Computed values

compound & symmetry & method & remark & result \\
\hline
Sn$_2$Ni$_2$TiSc & R3m & r2SCAN & - & Ti quadrupolar coupling magnitude 2.28 MHz; highest nuclear quadrupole resonance frequency of titanium 0.488 MHz \\
ScIn2F5 & C2/c & r2SCAN & - & r2SCAN gap without SOC 2.30 eV \\
Al$_2$Pd$_9$Mg & P4/mmm & r2SCAN & - & bare Drude plasma energy 4.98 eV; lowest of the three principal unscreened plasma energies 4.74 eV; −ε′/ε″ (633 nm) 0.14; total solar absorptance of an opaque surface 35 %; VLT (10 nm film) 18 %; width of the energy range where the principal components of Re ε differ in sign 0.00 eV \\
AlNiGd$_3$S$_7$ & P6$_3$ & r2SCAN & - & shortest Al–S bond length 2.23 Å; shortest Ni–S bond length 2.43 Å; shortest Gd–S bond length 2.78 Å \\
Ti2V & Cmmm & r2SCAN & - & (ρλ)_max (worst transport axis) 15.5 ×10⁻¹⁶ Ω m² \\
In$_4$Mg$_2$Sr & I4/mmm & r2SCAN & - & average QTAIM atomic volume of Sr 20.8 Å^3; average QTAIM atomic volume of Mg 9.3 Å^3; average QTAIM atomic volume of In 34.7 Å^3 \\
BiAuAg & F-43m & r2SCAN & - & real dielectric function ε$_1$(633 nm) 13; imaginary part of the dielectric constant at a wavelength of 633 nm 9.9 \\
Pt$_2$YBaP$_2$ & P-3m1 & r2SCAN & - & reflectivity (450 nm) 28 %; reflectivity (550 nm) 43 %; reflectivity (633 nm) 46 %; reflectivity (650 nm) 47 % \\
InAu$_6$Cu & Amm2 & r2SCAN & - & D(E$_F$) 0.29 per eV per atom \\
mimetite (Pb$_5$As$_3$O$_{12}$Cl) & - & r2SCAN & - & formation energy -1.48 eV per atom \\
SnRuSc$_2$C & P4/mmm & r2SCAN & - & mean imaginary part of the interband dielectric function from 800 to 2500 nm 24 \\
Pd$_4$Sr$_2$As$_3$ & I-4m2 & r2SCAN & metallic, and in good metals electrons carry most of the heat & B/G ratio 2.83; longitudinal acoustic velocity 4.31 km/s; transverse sound velocity 2.11 km/s; average elastic wave velocity v$_m$ 2.37 km/s; Debye temperature θ$_D$ 256 K; κ$_{ph}$,min 0.63 W/mK \\
Co$_{12}$Y$_2$P$_7$ & P-6 & r2SCAN & - & average QTAIM atomic volume of Y 13.0 Å^3; average QTAIM atomic volume of Co 10.4 Å^3; average QTAIM atomic volume of P 14.0 Å^3 \\
Ba5P4 & Pnma & r2SCAN+rVV10 shifted to the HSE06 gap & - & long-wavelength refractive index 2.87; electronic dielectric constant 8.23; refractive index at 589 nm 3.67; static electronic birefringence 0.029; birefringence at a wavelength of 589 nm 0.238; direct-transition absorption onset at α = 1 × 10⁴ cm⁻¹ 1.78 eV \\
ordered K$_{0.625}$Na$_{0.375}$I & R-3m & r2SCAN+rVV10 & - & principal component of the electric field gradient at the sodium site 0.09 ×10²¹ V/m²; quadrupole asymmetry parameter for sodium 0.89; Na quadrupolar coupling magnitude 0.226 MHz; highest nuclear quadrupole resonance frequency of sodium 0.127 MHz \\
BiGa$_3$In$_2$ & C2/m & r2SCAN & - & Fermi-level DOS projected onto In 5s orbitals (per eV per In atom) 0.13; Fermi-level DOS projected onto In 5p orbitals (per eV per In atom) 0.26; Fermi-level DOS projected onto Ga 4s orbitals (per eV per Ga atom) 0.054; Fermi-level DOS projected onto Ga 4p orbitals (per eV per Ga atom) 0.27; Fermi-level DOS projected onto Bi 6s orbitals (per eV per Bi atom) 0.037; Fermi-level DOS projected onto Bi 6p orbitals (per eV per Bi atom) 0.43 \\
Rh$_3$RuLa$_2$P$_4$ & P-4m2 & r2SCAN & - & absorptive part of the interband relative permittivity at 3 eV 12; absorptive part of the interband relative permittivity at 5 eV 9.6 \\
CrBiF$_5$ & C2/c & r2SCAN+U & - & electron effective mass perpendicular to the bc plane 0.87 m_0; effective electron mass in the c direction 4.3 m_0; effective electron mass in the b direction 7.3 m_0 \\
Ba2InSbTe5 & Pnma & r2SCAN+rVV10 & - & B/G ratio 1.95; longitudinal acoustic velocity 3.08 km/s; transverse sound velocity 1.70 km/s; average elastic wave velocity v$_m$ 1.90 km/s; Debye temperature θ$_D$ 171 K; κ$_{ph}$,min 0.33 W/mK \\
MgNa$_4$TeO$_6$ & C2 & r2SCAN & - & cell volume per atom 11.4 Å^3/atom \\
Np$_3$GaK$_2$O$_{12}$ & C2/m & r2SCAN & - & cell volume per atom 17.1 Å^3/atom \\
Nb$_2$LaO$_6$Cl & Pnma & r2SCAN & - & mean atoms-in-molecules (AIM) charge on La 2.25 e; mean atoms-in-molecules (AIM) charge on Nb 2.88 e; mean atoms-in-molecules (AIM) charge on O -1.21 e; mean atoms-in-molecules (AIM) charge on Cl -0.73 e \\
Zr3Pd4 & R-3 & r2SCAN & - & (ρλ)_max (worst transport axis) 27.8 ×10⁻¹⁶ Ω m² \\
Ir2Cu & P-3m1 & r2SCAN & - & modulus of elasticity in shear 146 GPa; Young's modulus 375 GPa; Poisson's ratio σ 0.29; crystal density 18.4 g/cm3; hydrostatic bulk modulus 290 GPa; universal anisotropy index (5G_V/G$_R$ + K$_V$/K$_R$ − 6) 0.75 \\
IrCoRbCl$_6$ & C2 & r2SCAN+U+rVV10 & - & cell volume per atom 27.1 Å^3/atom \\
MgCaGeO$_4$ olivine & - & r2SCAN & - & hole mass along the b-axis 3.2 m_0; hole effective mass along [100] 4.3 m_0; c-axis hole effective mass 7.3 m_0 \\
AgIrBa$_4$ & C2/c & r2SCAN & - & D(E$_F$) 0.39 per eV per atom \\
ErDyCl$_6$ & C2 & r2SCAN+rVV10 & - & effective electron mass in the b direction 1.0 m_0; electron m* at 9° relative to [101] 1.2 m_0; electron m* at 13° relative to [10−1] 2.0 m_0 \\
Ag$_2$SbS$_3$ & Immm & r2SCAN & - & absorptive part of the interband relative permittivity at 3 eV 16; absorptive part of the interband relative permittivity at 5 eV 7.0 \\
ordered Hg$_{0.5}$Cd$_{0.5}$S & P-4m2 & HSE06 & - & theoretical smallest direct band-gap energy E$_g$,dir 1.23 eV; theoretical E$_g$^SOC 1.22 eV; theoretical lowest direct bandgap including spin-orbit interaction 1.22 eV \\
Al$_2$Ca$_3$Si$_2$ & Immm & r2SCAN & - & mean atoms-in-molecules (AIM) charge on Ca 1.36 e; mean atoms-in-molecules (AIM) charge on Si -2.47 e \\
NbVWMo2 & P21/m & r2SCAN & - & elastic tensor component C$_{44}$ 119 GPa; elastic tensor component C$_{55}$ 98.0 GPa; elastic tensor component C$_{66}$ 79.3 GPa; elastic tensor component C$_{15}$ 29.3 GPa; elastic tensor component C$_{25}$ -21.7 GPa; elastic tensor component C$_{35}$ -12.0 GPa \\